At the optB88-vdW level, Ta6WC7 in C2/m shows a density of states within about 0.4 eV of the Fermi level of 0.348 states/eV per atom. At the rMS-RPBEl level, Ba_La in La2Ir2Cu in C2/m (1 in 12) shows a density of states within about 0.4 eV of the Fermi level of 0.571 states/eV per atom. At the DFT (r2SCAN) level, V_Y× (site 1 of 2) in CaY3Si8 in P-4m2 (24-atom cell) shows a density of states within about 0.4 eV of the Fermi level of 0.297 states/eV per atom. At the DFT (r2SCAN) level, W substituting for Nb in Sc2NbSi2 in P4/mbm (1 in 6) shows a density of states within about 0.4 eV of the Fermi level of 0.720 states/eV per atom. According to hybrid DFT (HSE06), a neutral Ge vacancy (next to 6 Hf and 3 Mo) in HfMoGe in P31m (27-atom cell) has a density of states within about 0.4 eV of the Fermi level of 0.587 states/eV per atom. According to DFT (LDA), Y substituting for Ag in L12 Pt3Ag in Pm-3m (12.5% Y) has a density of states within about 0.4 eV of the Fermi level of 0.914 states/eV per atom. According to DFT (r2SCAN), Zn_Al (next to 2 Co and 6 Ru) in Ru2CoAl3 in Fmmm (1 in 12) has a density of states within about 0.4 eV of the Fermi level of 0.661 states/eV per atom. At the BLYP level, Sb_Sn× in MnSn2SbO8 in Cmmm (24-atom cell) shows a density of states within about 0.4 eV of the Fermi level of 0.143 states/eV per atom, a spin polarisation near the Fermi level of 85.89 %, a net spin moment of the cell of 8.818 μB and a largest spin moment on one atom of 3.964 μB. At the DFT (r2SCAN) level, NbV3Mo2Si2 in Pmm2 shows a density of states within about 0.4 eV of the Fermi level of 0.724 states/eV per atom, a shear modulus (Hill average) of 122.3 GPa, a Young's modulus (Hill average) of 310.1 GPa, an energy of mixing from V2MoSi and Nb2MoSi in the P42/mmc structure of 19.19 meV/atom, a Poisson's ratio (Hill average) of 0.268 and a longitudinal speed of sound in a polycrystal of 7.266 km/s. At the DFT (r2SCAN) level, As_Sb× (site 4 of 4) in InGa4AsSb4 in R3m (30-atom cell) shows a density of states within about 0.4 eV of the Fermi level of 0.044 states/eV per atom. At the DFT-PBEsol level, Pd substituting for Rh in WRh3 in P63/mmc (1 in 18) (remark: doubtful: the average over energy may be far from the value at the Fermi level itself, and can even change the other way) shows a density of states within about 0.4 eV of the Fermi level of 0.708 states/eV per atom. At the optB88-vdW level, Hg substituting for Cu (site 2 of 2) in Cu3SbSe4 in I-42m (1 in 12) shows a density of states within about 0.4 eV of the Fermi level of 0.385 states/eV per atom. At the DFT-PBEsol level, AgAuCuGa2 in Fmm2 (remark: doubtful: it relaxed to a cell whose proportions differ from the given one's by over 8%) shows a density of states within about 0.4 eV of the Fermi level of 0.293 states/eV per atom and an energy of mixing from Ag2CuGa2 and Au2CuGa2 in the I4mm structure of -13.28 meV/atom. At the rev-vdW-DF2 level, V_Pt× (site 1 of 5) in Pt5Se7Te3 in P3m1 (45-atom cell) shows a density of states within about 0.4 eV of the Fermi level of 0.344 states/eV per atom. At the r2SCAN-L level, Zn_Au in Ni4AuIn in F-43m (1 in 4) (remark: not the ground state; doubtful) shows a density of states within about 0.4 eV of the Fermi level of 1.071 states/eV per atom. At the hybrid DFT (HSE06) level, Be_Mo× in Be12Mo in I4/mmm (52-atom cell) shows a density of states within about 0.4 eV of the Fermi level of 0.119 states/eV per atom.